DFT results

compound & system & functional & remark & E_ads of the molecule (negative = bound) [eV] \\
\hline
amorphous SiO2 with 4.1 OH per nm², carrying the product of O-H* + Mo(PhEt)2 → O-Mo(PhEt)(PhEt·H)* & H2 adsorbed, in-plane cell area 1.45 nm² & rev-vdW-DF2//r2SCAN+rVV10 & not checked against measurements; one patch of a glass that a learned potential made; the precursor's own reaction is doubtful; the slab has a lower form & -0.08 \\
bare Ru(0001) slab & tricarbonyl(2,3-dimethylbutadiene)ruthenium adsorbed on a full inhibitor layer of bis(dimethylamino)dimethylsilane (bound by SiMe2(NMe2)2 → SiC6H17N2* + ½ H2; 1.9 per nm²), in-plane cell area 1.57 nm² & r2SCAN+rVV10 & not checked against measurements & -0.55 \\